DFT results

compound, symmetry, case, functional, remark, result
Pd6Ge2Sb, P-62m, "(10-10) surface plane, 6.2 Å film", GGA-PBEsol, -, density of states within about 0.2 eV of the Fermi energy 0.293 states/eV per atom
ScSbSe, -, "(110) film, about 11 Å thick (on the ordered crystal's own axes), with Al for the outermost Sc", HSE, -, density of states within about 0.2 eV of the Fermi energy 0.394 states/eV per atom
MgSc5Pt4 intermetallic, P4/mmm, "(110) surface plane, 9.4 Å film", HSE12s, doubtful, density of states within about 0.2 eV of the Fermi energy 0.512 states/eV per atom
Mg4In5Ga intermetallic, P4/mmm, "(101) surface plane, 12.8 Å film", GGA-PBEsol, "doubtful: the cells may differ in a second way, such as a distortion that only some of them made, so their differences needn't come from the stated change", density of states within about 0.2 eV of the Fermi energy 0.427 states/eV per atom
Hf2ZrRhAu2Al3, Amm2, -, r²SCAN, -, density of states within about 0.2 eV of the Fermi energy 0.426 states/eV per atom
CrAl3 intermetallic, -, "(0001)-oriented slab, about 9 Å thick, with In for the outermost Al", r²SCAN, -, density of states within about 0.2 eV of the Fermi energy 0.473 states/eV per atom; spin polarization ratio near the Fermi energy -7.19 %; maximum spin magnetic moment on a single atom 3.326 Bohr magnetons
gold tin phosphide (AuSn5P4), I4/mmm, "(110) surface plane, 11.1 Å film", GGA-PBEsol, -, density of states within about 0.2 eV of the Fermi energy 0.420 states/eV per atom
MgAg3 intermetallic, -, "(0001)-oriented slab, about 7 Å thick, with Cu for the outermost Ag", r²SCAN, doubtful, density of states within about 0.2 eV of the Fermi energy 0.625 states/eV per atom
hafnium monoboride, Cmcm, "(001) surface plane, 8.0 Å film", GGA-PBEsol, -, density of states within about 0.2 eV of the Fermi energy 0.555 states/eV per atom
Ti2InGa intermetallic, P4/mmm, -, LDA, -, density of states within about 0.2 eV of the Fermi energy 0.796 states/eV per atom; average v_F 3.130 10⁵ m/s
TaNb2W2Mo intermetallic, Amm2, "(010) surface plane, 9.0 Å film", SCAN+rVV10, -, density of states within about 0.2 eV of the Fermi energy 0.834 states/eV per atom
Sc5PSe4, I4/m, "(100) surface plane, 17.0 Å film", LDA, -, density of states within about 0.2 eV of the Fermi energy 0.616 states/eV per atom
HfPdCu intermetallic, I4mm, "(110) surface plane, 9.5 Å film", BLYP, -, density of states within about 0.2 eV of the Fermi energy 0.514 states/eV per atom
BaPdInSn2 intermetallic, I4mm, "(100) surface plane, 7.3 Å film", LDA, doubtful, density of states within about 0.2 eV of the Fermi energy 0.530 states/eV per atom
In2Te, Cmcm, "(100) surface, 8.7 Å film", SCAN+rVV10, -, density of states within about 0.2 eV of the Fermi energy 0.325 states/eV per atom
SrCa2Al intermetallic, P4/mmm, "(110) surface plane, 5.3 Å film", HSE, -, density of states within about 0.2 eV of the Fermi energy 0.653 states/eV per atom
LuFeNO, P4/mmm, "(110) surface, 4.6 Å film", TM, -, density of states within about 0.2 eV of the Fermi energy 0.374 states/eV per atom; spin polarization ratio near the Fermi energy -75.15 %; maximum spin magnetic moment on a single atom 3.431 Bohr magnetons
LaNiGeN, P4/nmm, "(100) surface plane, 7.6 Å film", r²SCAN+rVV10, -, density of states within about 0.2 eV of the Fermi energy 0.536 states/eV per atom
Nb2VW intermetallic, Fm-3m, "(110) surface plane, 4.5 Å film", GGA-PBEsol, -, density of states within about 0.2 eV of the Fermi energy 1.586 states/eV per atom
titanium germanide (Ti3Ge), Cmcm, "(001) surface plane, 9.1 Å film", r²SCAN+SOC, -, density of states within about 0.2 eV of the Fermi energy 1.288 states/eV per atom
Y3CoTe, P21/m, -, LDA, -, density of states within about 0.2 eV of the Fermi energy 0.808 states/eV per atom
trinickel carbide, P6322, "(11-20) surface plane, 6.8 Å film", r²SCAN+rVV10, -, density of states within about 0.2 eV of the Fermi energy 0.715 states/eV per atom
tin germanide (SnGe), P63/mmc, "(0001) surface plane, 14.1 Å film, hydrogen-capped", GGA-PBEsol, -, density of states within about 0.2 eV of the Fermi energy 0.026 states/eV per atom; surface energy referenced to the bulk and molecular H2 0.416 J/m^2
FePtNi intermetallic, C2, -, r²SCAN, -, density of states within about 0.2 eV of the Fermi energy 0.619 states/eV per atom; spin polarization ratio near the Fermi energy -54.79 %; maximum spin magnetic moment on a single atom 3.253 Bohr magnetons